Computed values

Formula & Case & Functional & Remark & Ionization potential [eV] \\
\hline
PbSn$_3$O$_4$ & 2D sheet & DFT (LDA) & doubtful & 4.89 \\
SnMgO2 & sheet, +2% biaxial strain in its plane & HSE06@PBE & doubtful: the k-points may have missed a band edge, or a crossing of bands & 5.76 \\
MnBiSbSe$_4$ & 2D sheet & LAK & doubtful & 5.08 \\
In$_2$SeS & 2D sheet & DFT (LDA) & doubtful & 6.46 \\
Ge$_2$PBr & 2D sheet, -1.2% uniaxial strain along a shortest lattice vector & SCAN & - & 5.70 \\
PbSnI$_6$ & 2D sheet, +1.2% biaxial strain in its plane & DFT (PBEsol) & - & 6.22 \\
GaTe & 2D sheet, +6% uniaxial strain in its plane, at right angles to a shortest lattice vector & PW91 & - & 5.32 \\
Bi$_2$Sc$_2$SeTe$_5$ & 2D sheet & optB86b-vdW & doubtful & 5.40 \\
GaP & 2D sheet, on the lattice of GaAs & DFT (LDA) & - & 5.56 \\
SnGeO$_2$ & 2D sheet & WC & - & 5.39 \\
ZrTiS2Se2 & sheet & DFT (PBE) & - & 5.51 \\
CdSe & sheet & DFT (PBE) & doubtful & 6.01 \\
Li3ScGa2S6 & sheet, on the lattice of Li3AlGa2S6 & DFT (PBE) & - & 7.09 \\
WSe$_2$ & 2D sheet & DFT (LDA) & - & 5.35 \\
MgCl$_2$ & 2D sheet & DFT (PBE) & - & 8.78 \\
Al$_2$SeS & 2D sheet & DFT (PBEsol) & - & 6.06 \\